DFT results

## α-MgH2(100) (P42/mnm), 20.1 Å thick
PBE+D4 results
remark: doubtful: it includes the strain energy of another functional's geometry
γ_surf: 0.66 J/m²

## Mg2Mn3O8 (C2/m)
MACE-MPA-0 (machine-learned potential) results
mean atomic volume: 10.8 Å^3/atom

## MnCo2 (P-3m1)
MEAM (force field) results
mean atomic volume: 11.4 Å^3/atom

## Sb4Se3Te3 (C2/m)
DFT-PBEsol results
lowest optical phonon frequency at Γ (imaginary shown as negative): 34.89 cm⁻¹

## MgNi2Ga (Fm-3m)
DFT-r2SCAN results
E_form: -0.33 eV/atom

## SrCuSb(11-20) (P63/mmc), 8.9 Å thick
PET-OMAD-S (machine-learned potential) results
γ_surf: 0.85 J/m²

## SnSi4C3Ge2(100) (I-4m2), 6.9 Å thick
DFT (LDA) results
remark: doubtful: it includes the strain energy of another functional's geometry
γ_surf: 1.34 J/m²

## Ba4TiNbSn2O12 (I4/mmm)
RPBE results
electronic density of states near the Fermi level (within about 0.4 eV): 0.119 states/eV per atom

## In2GaAlSb4 (Pm), neutral interstitial antimony, 32-atom host supercell, chemical potentials taken from the elemental phases
DFT-r2SCAN results
remark: doubtful: it includes the strain energy of another functional's geometry
E_form: 2.26 eV

## Ba2HfO4 (I4/mmm), (001) surface, 20.4 Å film
DFT (LDA) results
remark: doubtful: it includes the strain energy of another functional's geometry
γ_surf: 0.79 J/m²

## MgCdZn4O6 (R3)
SevenNet-0 (machine-learned potential) results
E_form: -1.59 eV/atom

## Li4Mg2AuGa (R3m)
SevenNet-l3i5 (machine-learned potential) results
Hill-averaged shear modulus GH: 11.00 GPa
VRH Young's modulus: 30.14 GPa
stiffness matrix element C11: 62.95 GPa
stiffness matrix element C12: 30.48 GPa
stiffness matrix element C13: 25.68 GPa
stiffness matrix element C33: 59.05 GPa

## ordered Cd0.5Zn0.5S (R3m)
RPBE+D3 results
calculated Eg: 1.55 eV

## Heusler MnNi2Sb (Fm-3m), (110) surface, 8.4 Å film
DFT-PBEsol results
total magnetic moment per atom: 1.01 μB per atom

## CuAlHfTiO6 (R3)
MACE-MPA-0 (machine-learned potential) results
mean atomic volume: 10.6 Å^3/atom

## AuCrV2O7 (C2)
DFT-PBEsol results
calculated maximum bandgap in the neighbourhood of the Fermi energy: 0.704 eV
calculated energy gap between occupied and unoccupied states: 0.704 eV

## Ni2GaAl (Fm-3m), (110) surface, 6.1 Å film
DFT-PBEsol results
work function Φ: 4.81 eV

## HfTe2 (P-3m1), ultrathin sheet, 3-layer slab
DFT-r2SCAN results
work function Φ: 4.85 eV

## ordered CdS0.6Se0.4(010) (Cm), 8.5 Å thick
vdW-DF-cx results
IP: 5.85 eV

## CrPSe4 (C2/m), sheet, 1 layer
DFT-HSE06 results
calculated Eg: 1.16 eV

## TiNbC2 (R-3m), titanium-site tungsten, on 1 of 7 sublattice sites
PET-OMat-S (machine-learned potential) results
substitution energy: 1.85 eV

## AlN(10-10), 5.4 Å thick
DFT-PBEsol results
calculated Eg: 2.54 eV
experiment: bulk AlN (wurtzite, P63mc): band gap = 6.2 eV (298 K)

## SrInAl2Sb (P3m1)
MACE-MPA-0 (machine-learned potential) results
mean atomic volume: 28.9 Å^3/atom

## Sr3P4(010) (Fdd2), 4.3 Å thick
optB88-vdW results
remark: doubtful: it includes the strain energy of another functional's geometry
γ_surf: 0.71 J/m²